Computed values

Ca2MgPd4Sb3 in P-4m2 by DFT (r2SCAN) => mean Bader basin volume (Ca) 15.0 Å³, mean Bader basin volume (Mg) 6.8 Å³, mean Bader basin volume (Pd) 24.9 Å³, mean Bader basin volume (Sb) 27.2 Å³
NiLa$_6$Cl$_{11}$ in #12 by r2SCAN+rVV10 => energy above hull 0.0 meV/atom, cohesive energy 4.89 eV/atom, density 4.32 g/cm³